First-principles data

When kesterite Cu2ZnSnS4 is calculated with LDA (remark: doubtful: the gap is so narrow that the bands may be crossed or inverted), the computed energy band gap is 0.09 eV.
We ran PBEsol on Pt2SSeTe2 [#160] (remark: doubtful: it includes the strain energy of another functional's geometry) and found that its formation energy from the elements is 0.04 eV/atom.
We ran r2SCAN on Ti2Rh2AsP [P-4m2] (remark: doubtful) and found that its static dielectric constant is 24.3.
When CuHg2InSe4 [#121] (lattice parameters set to CuHg2GaSe4 values) is calculated with PBEsol (remark: without LO-TO splitting), the highest phonon wavenumber at q = 0 (without LO–TO splitting) is 225 cm^-1.
We ran r2SCAN on InAl3Sb2P2 [#156] and found that its cell volume per atom is 26.1 A^3/atom.
We ran HSE06 on In2BiSbSe4 [#10] and found that its cell volume per atom is 27.9 A^3/atom.
When AgAu2 [#12] is calculated with r2SCAN, the Ag-site bond length averaged over the 12 nearest neighbours is 2.909 Å.
When CsYSSe [#160] is calculated with PBEsol, the formation energy from the elements is -1.81 eV/atom.